Cu2ScTi (space group Pmma, #51) by r2SCAN → electronic DOS in a window of about ±0.2 eV centered on the Fermi energy 0.730 states/eV per atom, spin polarisation in the vicinity of the Fermi level 22.21 %, highest spin moment of any atom 0.346 μB
AlSiTe (space group R-3m, #166) by rVV10 (remark: doubtful) → c-axis phonon thermal conductivity κph at T = 300 K 2.431 W m-1 K-1